the reaction CN* → C* + N* on Mo(321) by rev-vdW-DF2 (remark: not checked against measurements) → reaction energy (each species adsorbed separately) -0.22 eV
H* + Ta(CH$_3$O)$_2$* → CH$_3$OH* + Ta(CH$_3$O)* on Si-terminated TaSi$_2$(10-12) by r2SCAN+rVV10//rev-vdW-DF2 (remark: this method puts whole depositions too far uphill) → reaction energy (each species adsorbed separately) 1.07 eV
reaction AlH(CH$_3$)$_2$I* + TaI$_4$* → Al(CH$_3$)$_2$I* + TaHI$_4$* on the Al-terminated Al$_3$Ta(110) surface by rev-vdW-DF2 (remark: this method puts whole depositions too far uphill) → reaction energy (each species adsorbed separately) -0.16 eV
H-covered (0001) surface of GaN, reaction H* + H* → H2(g) (recombinative desorption) at two neighbouring top atoms (Ga-H and Ga-H), H on 3 of every 4 surface atoms, 1.05 nm² slab cell by r2SCAN+rVV10 (remark: not checked against measurements) → reaction energy (to the separated products) 2.41 eV, reaction energy (to the adsorbed products, before desorption) 2.19 eV, desorption energy of the gaseous product 0.22 eV
amorphous SiO2 with 4.1 OH per nm², reaction [C4H10O3P]* + Ru(PhEt)(Et-chd) → [C4H10O3P]Ru(PhEt)* + Et-chd (Ru(PhEt)(Et-chd) = (1-ethyl-1,4-cyclohexadiene)(ethylbenzene)ruthenium) at a full inhibitor layer of butylphosphonic acid (bound by BuPO3H2 + OH* → PC4H10O3* + H2O; 3.4 per nm²), 1.45 nm² cell by rev-vdW-DF2//r2SCAN+rVV10 (remark: not checked against measurements; one patch of a glass that a learned potential made; the slab has a lower form) → reaction energy (from the separated reactants to the separated products) 2.79 eV
c-[C(C(CH)(CH$_3$))CHCHC(CH$_3$)CHCH]* + O* → c-[C(C(C)(CH$_3$))CHCHC(CH$_3$)CHCH]* + OH* on Ru(0001) by optB88-vdW//rev-vdW-DF2 (remark: not checked against measurements) → reaction energy (each species adsorbed separately) 0.50 eV
dissociation of adsorbed H$_2$ into 2 adsorbed H atoms on Al/Ni-terminated NiAl(110) by r2SCAN+rVV10//rev-vdW-DF2 (remark: not checked against measurements) → reaction energy (each species adsorbed separately) -0.86 eV
reaction Ir(acac)(CO)2* → Ir(CH3C(O)CC(CH3)O)(CO)2* + H* on Ir(211), acac: acetylacetonate by r2SCAN+rVV10//rev-vdW-DF2 (remark: this method puts whole depositions too far uphill) → reaction energy (each species adsorbed separately) -0.48 eV
otherwise H-terminated Si$_{0.5}$Ge$_{0.5}$(001)-(2×1), coherently strained to Si (−2.0% strain), reaction Cl* + H* → HCl(g) (recombinative desorption) at the two atoms of one dimer (Si-Cl and Si-H), cell cross-section 2.36 nm² parallel to the surface by RPBE//r2SCAN+rVV10 (remark: not checked against measurements; one random arrangement of the alloy) → reaction energy (to the separated products) 2.39 eV, reaction energy (to the adsorbed products, before desorption) 2.39 eV, desorption energy of the gaseous product 0.00 eV
reaction Ti(N(CH3)2)2(Cp)* → Ti(N(CH3)2)2* + (Cp)* on Si-terminated C54-TiSi2(111) by rev-vdW-DF2 (remark: this method puts whole depositions too far uphill; the surface itself rearranges) → reaction energy (each species adsorbed separately) 0.42 eV
surface reaction WOBr$_2$_ads → WOBr_ads + Br_ads on single-crystal W(110) by optB88-vdW//rev-vdW-DF2 (remark: this method puts whole depositions too far uphill) → reaction energy (each species adsorbed separately) -1.01 eV
formation of surface-bound Al(N(CH$_3$)$_2$)Cl and N(CH$_3$)$_2$ species from adsorbed Al(N(CH$_3$)$_2$)2Cl on the (110) face of CoAl terminated by aluminum and cobalt by rev-vdW-DF2 (remark: this method puts whole depositions too far uphill) → reaction energy (each species adsorbed separately) 0.05 eV
Si(100)-(2×1) slab fully F-capped at the dimers, one F per dimer atom, etch step (*Si)SiF3 → *SiF + SiF2(g) (SiF2 leaving; once the site has reacted with 2 F2), simulation cell with a 1.18 nm² cross-section parallel to the surface by rev-vdW-DF2//r2SCAN+rVV10 (remark: r2SCAN+rVV10 missed its lab check on desorption) → reaction energy (to the separated products) 1.99 eV, desorption energy of the gaseous product 0.22 eV
Cu(100), with half a layer of Cl in fourfold hollows (c(2×2)), reaction Cl* + BuSH → SBu* + HCl (BuSH = butanethiol), cell footprint 1.01 nm² by r2SCAN+rVV10 (remark: not checked against measurements) → reaction energy (from the separated reactants to the adsorbed products) 0.03 eV, reaction energy (from the separated reactants to the separated products) 0.33 eV, reaction energy (from the separated reactants to the separated products, with the surface annealed) 0.20 eV, desorption energy of the gaseous product 0.29 eV
β-Si3N4(0001) with 6.0 OH and 6.0 NH per nm², reaction N-H* + HfI4 → N-HfI3* + HI, 1.50 nm² cell by HSE06-D3(BJ)//r2SCAN+rVV10 (remark: not checked against measurements; other bonds change too; the slab has a lower form) → reaction energy (from the separated reactants to the adsorbed products) -0.42 eV, reaction energy (from the separated reactants to the separated products) 0.05 eV, desorption energy of the gaseous product 0.47 eV
amorphous HfO$_2$ with 6.7×10¹⁴ OH/cm², reaction O-H* + HfI4 → O-HfI3* + HI at a full inhibitor layer of acetylacetone (enol) (bound by Hacac + OH* → C5H7O2* + H2O; 3.3 per nm²), less one molecule per cell,, cell footprint 1.19 nm² by rev-vdW-DF2//r2SCAN+rVV10 (remark: not checked against measurements; one patch of a glass that a learned potential made; the separated products may be too high) → reaction energy (from the separated reactants to the separated products) -0.96 eV
the reaction Ni(CH2CHCH2)2* + H* → Ni(CH2CHCH2)* + CH3CHCH2* on Ni/Si-terminated NiSi(111) by r2SCAN+rVV10//rev-vdW-DF2 (remark: this method puts whole depositions too far uphill) → reaction energy (each species adsorbed separately) -1.10 eV
Co native oxide surface model: wurtzite CoO(0001), 5.7 OH/nm², all bridging, reaction [C5H7O2]* + MoCl5 → Cl* + [C5H7O2]MoCl4* at a full inhibitor layer of acetylacetone (enol) (bound by Hacac + OH* → C5H7O2* + H2O; 2.8 per nm²), cell footprint 1.40 nm² by optB88-vdW//r2SCAN+rVV10 (remark: not checked against measurements; this method nearly closes the oxide's gap) → reaction energy (from the separated reactants to the adsorbed products) -1.95 eV
decomposition of chemisorbed or physisorbed CH$_3$NC(CH$_3$)NCH to surface-bound CH$_3$NC(CH$_3$)NC and H on Co/Si-terminated CoSi(100) by optB88-vdW//rev-vdW-DF2 (remark: not checked against measurements) → reaction energy (each species adsorbed separately) 0.56 eV
AlHF* → AlF* + H* on the Al-terminated RuAl(100) surface by r2SCAN+rVV10//rev-vdW-DF2 (remark: this method puts whole depositions too far uphill) → reaction energy (each species adsorbed separately) 0.84 eV
the reaction O2* → 2 O* on Si-terminated NbSi2(10-12) by r2SCAN+rVV10//rev-vdW-DF2 (remark: not checked against measurements; the surface itself rearranges) → reaction energy (each species adsorbed separately) -5.27 eV
reaction Hf(N(CH3)2)2(NH)* → Hf(N(CH3)2)2* + NH* on Hf/N-terminated HfN(100) by optB88-vdW//rev-vdW-DF2 (remark: this method puts whole depositions too far uphill; the program warned about an electronic state) → reaction energy (each species adsorbed separately) 1.44 eV
surface reaction HCOOH_ads → COOH_ads + H_ads on single-crystal Ni(111) by optB88-vdW//rev-vdW-DF2 (remark: not checked against measurements) → reaction energy (each species adsorbed separately) -0.33 eV
bare GaP(110) surface, reaction As (adatom) + P (top layer) → As (top layer) + P (adatom) (an adatom's exchange into the top layer), cell cross-section 1.25 nm² parallel to the surface by HSE06-D3(BJ)//r2SCAN+rVV10 (remark: not checked against measurements) → reaction energy 0.45 eV
Ir(CH$_2$CHCH)(CO)$_3$* dissociation into Ir(CO)$_3$* and CH$_2$CHCH* on the Al/Ir-terminated IrAl(110) surface by optB88-vdW//rev-vdW-DF2 (remark: this method puts whole depositions too far uphill) → reaction energy (each species adsorbed separately) -0.34 eV
surface reaction PO(ads) → O(ads) + P(ads) on Al-terminated Al$_3$Ti(110) by RPBE//rev-vdW-DF2 (remark: not checked against measurements) → reaction energy (each species adsorbed separately) -1.64 eV
reaction Ti(cyclo[CCHCHCHCHCH])* → Ti* + cyclo[CCHCHCHCHCH]* on Si-terminated TiSi(210) (axes b < c < a) by optB88-vdW//rev-vdW-DF2 (remark: this method puts whole depositions too far uphill) → reaction energy (each species adsorbed separately) 1.78 eV
reaction Ti(CH3)* → Ti* + CH3* on Al-terminated γ-TiAl(110) by rev-vdW-DF2 (remark: this method puts whole depositions too far uphill) → reaction energy (each species adsorbed separately) 0.71 eV
the reaction CH2C(O)CHC(CH2)O* + O* → CH2C(O)CHC(CH)O* + OH* on Rh(111) by r2SCAN+rVV10//rev-vdW-DF2 (remark: not checked against measurements; the slab's lower magnetic state isn't used) → reaction energy (each species adsorbed separately) 0.92 eV
amorphous Al2O3 with 7.2 OH per nm², reaction O-H* + SiH3Cl → O-SiH3* + HCl, 1.11 nm² cell by r2SCAN+rVV10 (remark: not checked against measurements; one patch of a glass that a learned potential made; other bonds change too; the slab has a lower form) → reaction energy (from the separated reactants to the adsorbed products) -0.69 eV, reaction energy (from the separated reactants to the separated products) -0.44 eV, desorption energy of the gaseous product 0.24 eV
reaction cyclo[CH2CHCHCHCHCH]* → C6H6* + H* on Ru/Si-terminated CsCl-type RuSi(110) by r2SCAN+rVV10//rev-vdW-DF2 (remark: not checked against measurements) → reaction energy (each species adsorbed separately) -0.01 eV
CpH(ads) → Cp(ads) + H(ads) on Si-terminated NiSi$_2$(111) by r2SCAN+rVV10//rev-vdW-DF2 (remark: not checked against measurements) → reaction energy (each species adsorbed separately) 0.34 eV